DFT results

Q: What does PBEsol ΔSCF on r²SCAN+rVV10 geometries give for a Cl atom (in ClF2; bonded to 2 F, and to O of the surface) of reacted ClF3 (split into ClF2HO (with OH from the slab, with no bond to the surface) and F (on Si)) on OH-terminated α-cristobalite SiO2(101) bearing 4.9 single Si–OH groups per square nanometer (adsorbed at a surface density of 0.61 × 10¹⁴ per cm²) (remark: not checked against measurements; other products may be lower; less sure, as electrons probably drifted into a level that the hole pulls down)?
A: The Cl 2p3/2 core-level shift with respect to Cl bound to 3 F atoms in gaseous ClF3 is -2.36 eV.

Task: estimate the r²SCAN+rVV10 result for the reaction MoF6 → MoF5* + F* at a full inhibitor layer of acetylacetone (enol) (bound by Hacac → C5H7O2* + ½ H2; 3.4 per nm²), less one molecule per cell, on clean TiN(100) (1.78 nm² of surface per supercell) (remark: its electronic state is in doubt; other bonds change too).
Answer: reacting Mo-F distance at the transition state 2.38 Å and reacting F-Ti distance at the transition state 1.97 Å

Q: What does r²SCAN-D4//ωB97X-D3(BJ) give for the gas-phase reaction Si(OCH3)3(CH2CH2CH3) + Si(OH)(CH3)(OSiH3)2 → Si(CH3)(OSiH3)2(OSi(OCH3)2(CH2CH2CH3)) + CH3OH (second reactant: a molecular model of a silanol beside a methyl; surface modeled: a low-k organosilicate) (remark: not checked against measurements)?
A: The enthalpy change of the reaction at 298 K is -36.6 kJ mol⁻¹.

Q: What does transition-state theory on PBE0-D3(BJ) give for the gas-phase reaction Nb(NEt2)5 → NbH(NEt2)4 + EtN=CHMe (remark: not checked against measurements)?
A: The decadic logarithm of k∞ in s⁻¹ at a temperature of 200 °C is -3.0, the decadic logarithm of k∞ in s⁻¹ at a temperature of 300 °C is -0.1 and the decadic logarithm of k∞ in s⁻¹ at a temperature of 400 °C is 1.9.

Task: estimate the r²SCAN result for crystalline InGaZnO4 (R3m) at a substitutional B doping level of 3.1×10²¹/cm³ (Ga-site fraction 25%) (crystal with Ga and Zn in separate layers, periodic array of neutral dopants, at the undoped r2SCAN lattice, site symmetry 3m, no spin-orbit coupling) (remark: not checked against measurements; the valence band edge is ill-defined).
Answer: doping shift ΔE_v of the lowest-energy component of the split VB edge -0.251 eV, SW of the lowest VBM sublevel 20 %, doping-induced shift of the second-lowest sublevel of the split valence band edge 0.262 eV and share of the valence-band-edge spectral weight in the second-lowest split level 45 %

Task: estimate the DD-PBE0 on r²SCAN geometries result for an extra Ru atom in borosilicate glass with four B to 15 Si (in charge state +2, E_F = (E_VBM + E_CBM)/2, averaged over the most favourable site per cell) (remark: not checked against measurements; the glass is a bond-switching model).
Answer: solution energy relative to a free Ru atom -0.35 eV

Q: What does scalar-relativistic r²SCAN give for an isolated pair of neutral Cl and Ru atoms (lowest electronic state found, spin-unrestricted)?
A: The excess of α over β electrons at an interatomic distance of 0.25 Å is 3, the excess of α over β electrons at an interatomic distance of 0.4 Å is 1, the excess of α over β electrons at an interatomic distance of 0.45 Å is 1, the excess of α over β electrons at an interatomic distance of 0.5 Å is 1, the excess of α over β electrons at an interatomic distance of 0.6 Å is 1 and the excess of α over β electrons at an interatomic distance of 0.7 Å is 1.

Q: What does DD-PBE0 on HSE06 geometries give for a missing O atom next to H in an interstitial position in monoclinic zirconium(IV) oxide in P21/c (charge -2, spin 1/2, on the O site with 4 Zr at a mean 2.21 Å, about C1 symmetry, nucleus: O with 4 Zr at 2.10 to 2.31 Å and 1 H at 2.27 Å, 4.05 Å from the atom with the most spin) (remark: the sign means little, as η is near 1)?
A: The C_Q(¹⁷O) is -0.79 MHz.

Q: What does rev-vdW-DF2 on r²SCAN+rVV10 geometries give for the reaction Si-C + NH3 → Si-NH2 + H-C of one molecule with one Si-C bond in hydrogen-free a-SiOC containing 9 at.% carbon (Si42C10O64 cell) (at one 1.96 Å bond picked for a low product, with the attacked Si bonded to 3 O and 1 C, and the leaving C to 4 Si at angles of 105°, 106° and 127° to the bond) (remark: barely checked against measurements; the glass is a bond-switching model; probably about 0.2 eV too low, to judge by coupled cluster on molecules; the highest of 3 saddles; a higher saddle may lie on the way)?
A: The E_TS (vs. free gas + empty glass) is 1.96 eV.

Task: estimate the ωB97M-V//ωB97X-D3(BJ) result for the gas-phase dissociation SiMe2Cl → SiMe2 + Cl (remark: not checked against measurements).
Answer: ΔE_diss(0 K) 3.69 eV

Task: estimate the optB88-vdW//r²SCAN+rVV10 result for an inhibitor layer of ethanethiol (bound by EtSH + OH* → C2H5S* + H2O) on amorphous Al2O3 with 7.2 OH per nm² (1.11 nm² cell) (remark: r2SCAN+rVV10 missed its lab check on layers' densities and losses; one patch of a glass that a learned potential made; the slab has a lower form).
Answer: ΔE_rxn per added molecule, 0 → 0.9 nm⁻² 0.15 eV, ΔE_rxn per added molecule, 0.9 → 1.8 nm⁻² 0.10 eV, ΔE_rxn per added molecule, 1.8 → 2.7 nm⁻² 0.02 eV and ΔE_rxn per added molecule, 2.7 → 3.6 nm⁻² 0.01 eV

Q: What does HSE06 give for interstitial Ag in monoclinic HfO2 in P21/c (net spin 1 μB at charge +2 and 0 μB at charge +1)?
A: The ε(2+/+) − E_v is 1.51 eV and the E_c − ε(2+/+) is 4.21 eV.

Task: estimate the r²SCAN result for an O atom (bonded to 4 In; to 3 In without the defect; 3.94 Å from the defect) at an O vacancy holding one H (charge +1; as H on metal; the missing O was bonded to 4 In; nearest metals In at 2.1 Å, In at 2.2 Å, In at 2.3 Å, In at 3.0 Å and Ga at 3.3 Å) in non-crystalline In-Ga oxide of metal composition In:Ga = 3:1 (remark: such values missed their lab check; a learned potential made the glass).
Answer: ¹⁷O C_Q 3.23 MHz and EFG asymmetry parameter η 0.45

Q: What does transition-state theory on optB88-vdW//r²SCAN+rVV10 (no better than guessing on published processes) give for the initial uptake of MoCl5 after the inhibitor acetylacetone (enol) (100 Pa; a full layer wherever it stays) on pristine W(110) compared with an amorphous Si3N4 surface carrying 4.3 NH2 and 4.3 NH groups per nm² (precursor gas at 10 Pa) (remark: r2SCAN+rVV10 missed its lab check on sticking probabilities; first steps on ideal surfaces, not a film's selectivity; one patch of a glass that a learned potential made; the limits are for a further step that takes 1 s or no time; the slab has a lower form; this approach missed its lab check on selectivity; uptake on Si3N4 may be too high; uptake on W(110) is rough)?
A: The lower limit of log10 of the uptake-rate ratio W(110)/Si3N4 at 250 °C is 25.5, the lower limit of log10 of the uptake-rate ratio W(110)/Si3N4 at 400 °C is 17.1, the lower limit of log10 of the uptake-rate ratio W(110)/Si3N4 at 550 °C is 11.9, the maximum log10 ratio of uptake rates, W(110) over Si3N4, at 250 °C (upper bound) is 51.3, the maximum log10 ratio of uptake rates, W(110) over Si3N4, at 400 °C (upper bound) is 40.1 and the maximum log10 ratio of uptake rates, W(110) over Si3N4, at 550 °C (upper bound) is 32.9.

Task: estimate the ωB97M-V//ωB97X-D3(BJ) result for gaseous Pb(OH)4 (name: tetrahydroxolead) (remark: not checked against measurements).
Answer: vertical IE 11.35 eV, adiabatic ionisation energy 10.30 eV, electron affinity at the fixed neutral geometry 1.34 eV, adiabatic EA 2.21 eV and vertical detachment energy of the anion 3.49 eV

Q: What does LAK on r²SCAN geometries give for an In atom (bonded to 5 O at 2.11 to 2.17 Å) in low-density amorphous structure of InGaZnO4 at 5.53 grams per cubic centimetre (quenched sample no. 4, free of defects) (remark: such values missed their lab check, which had only other elements; a learned potential made the glass)?
A: The ¹¹⁵In quadrupolar coupling constant C_Q is 179 MHz.

Q: What does rev-vdW-DF2//r²SCAN+rVV10 give for the reaction Mo(C6H6)2 → Mo(C6H6)* + C6H6 on β-phase Si3N4(0001) covered by 6.0 OH and 6.0 NH per nm² (1.50 nm² of surface per supercell) (remark: r2SCAN+rVV10 missed its lab check on barriers; a lower path may exist; from a constrained structure, not a true saddle; the slab has a lower form)?
A: The ΔE‡ (from the adsorbed state) is 2.94 eV.

Q: What does B2GP-PLYP-D3(BJ)//ωB97X-D3(BJ) give for the gas-phase ion-pair formation e⁻ + C6F14 → CF3CFCF2CF2CF2CF3⁺ (rearranged) + F⁻ + e⁻ (parent molecule: perfluorohexane) (remark: not checked against measurements)?
A: The thermodynamic threshold (T = 0 K) is 10.88 eV.

Q: What does HSE06 + transition-state theory with r²SCAN prefactors give for an O vacancy in amorphous Ga-Zn oxide (Ga:Zn = 5:1) (174-atom sample no. 6) (remark: a learned potential made the glass; not checked against measurements)?
A: The log10 defect diffusivity (cm²/s), 100 °C, E_F at conduction band minimum, trapping at q = 0 is -35.4, the log10 defect diffusivity (cm²/s), 200 °C, E_F at conduction band minimum, trapping at q = 0 is -27.7, the log10 defect diffusivity (cm²/s), 300 °C, E_F at conduction band minimum, trapping at q = 0 is -22.7 and the log10 defect diffusivity (cm²/s), 400 °C, E_F at conduction band minimum, trapping at q = 0 is -19.2.

Q: What does PBEsol on r²SCAN geometries give for Ru interstitial migration in tantalum(III) nitride in P-6m2 (remark: not checked against measurements)?
A: The in-plane migration barrier, (001) plane is 2.02 eV, the upper-bound activation energy for migration in three dimensions is 3.47 eV and the E_sol of Ru at the highest saddle point (μ_Ru = E_bulk) is 13.43 eV.

Q: What does PBEsol ΔSCF on r²SCAN+rVV10 geometries give for a surface Rh atom (bonded to 9 Rh, and to C of the adsorbate; 0.2 Å above the adsorbate-free surface's top heavy atom) beside intact adsorbed acetylacetone (enol) on pristine rhodium (111) substrate (adsorbed at a surface density of 1.01 × 10¹⁴ per cm²) (remark: its lab check passed, but had no case like this)?
A: The Fermi-referenced Rh 3d5/2 XPS binding energy calibrated to a single measured peak is 306.83 eV and the Rh 3d5/2 relative binding energy (substrate line set to zero) is -0.38 eV.

Task: estimate the transition-state theory on HSE06-D3(BJ)//r²SCAN+rVV10 result for the reaction O-H* + Ru(EtCp)2 → O-Ru(EtCp)* + EtCpH (Ru(EtCp)2 = bis(ethylcyclopentadienyl)ruthenium) at a full inhibitor layer of 3-hexyne (bound by hexyne + H* → C6H11*; 2.7 per nm²) on amorphous TiO2 film surface with an areal OH density of 4.1/nm² (supercell area 1.46 nm², p_gas = 10 Pa) (remark: not checked against measurements; an unconfirmed saddle; one patch of a glass that a learned potential made; the separated products may be too high; with estimated vibrations).
Answer: log₁₀ of the net reaction rate per surface site (s⁻¹) at 150 °C, side reactions ignored -37.0, log₁₀ of the net reaction rate per surface site (s⁻¹) at 250 °C, side reactions ignored -30.2 and log₁₀ of the net reaction rate per surface site (s⁻¹) at 350 °C, side reactions ignored -25.6

Task: estimate the optB88-vdW//rev-vdW-DF2 result for detachment of acac from SiH3 in SiH3OC(CH3)(CHC(CH3)(O))* on Ni(111), with both fragments remaining adsorbed (acac: acetylacetonate) (remark: the same calculation in rev-vdW-DF2 missed its lab check; a lower, chelated state may have been missed; the path may rise further; it probably has a faster way to split; only an estimate, as no saddle converged).
Answer: forward barrier E_a,fwd, referenced to the adsorbed reactant 0.20 eV

Task: estimate the ωB97M-V//ωB97X-D3(BJ) result for the gas-phase dissociation Mn(EtCp)⁺ → Mn⁺ + EtCp (remark: not checked against measurements).
Answer: 0 K dissociation energy 3.23 eV